{"compound": "Mo4VCo5", "space_group": "P4/mmm", "method": "MACE-MPA-0 (machine-learned potential)", "formation enthalpy [eV per atom]": 0.02}
{"compound": "Zn5Mg2S7", "space_group": "R3m", "method": "r²SCAN+rVV10", "hole effective mass mh* harmonically averaged over directions [mₑ]": 0.595}